DFT results

| Compound | Space group | System | Functional | Remark | Result |
|---|---|---|---|---|---|
| L12 LuAl3 | Pm-3m, no. 221 | +1% biaxial strain parallel to (001) | DFT (PBEsol) | doubtful | mean magnitude of the group velocity on the Fermi surface 6.926 10⁵ m/s |
| L10 NiCu | - | - | optB88-vdW | - | mean magnitude of the group velocity on the Fermi surface 2.786 10⁵ m/s |
| cubic LiAg2Bi | Fm-3m, no. 225 | - | DFT (PBEsol) | - | mean magnitude of the group velocity on the Fermi surface 7.776 10⁵ m/s |
| rhombohedral V2CSi | R-3m, no. 166 | biaxially strained by +2.25% in the (0001) plane, cell otherwise fixed | DFT (PBEsol) | - | mean magnitude of the group velocity on the Fermi surface 2.917 10⁵ m/s; strain energy 13.47 meV atom⁻¹; avg. in-plane stress (+ = tension) 8.478 GPa |
| hexagonal TaN | P6_3mc, no. 186 | - | r2SCAN+SOC | doubtful | mean magnitude of the group velocity on the Fermi surface 2.750 10⁵ m/s |
| B2 TiOs | - | - | DFT (r2SCAN) | doubtful | mean magnitude of the group velocity on the Fermi surface 6.476 10⁵ m/s |
| IrCo3 | Pmm2 | - | DFT (PBEsol) | - | mean magnitude of the group velocity on the Fermi surface 2.886 10⁵ m/s; maximum atom-resolved spin moment 1.830 μ_B |
| L12 Pd3Au | - | - | DFT (PBEsol) | doubtful | mean magnitude of the group velocity on the Fermi surface 2.557 10⁵ m/s |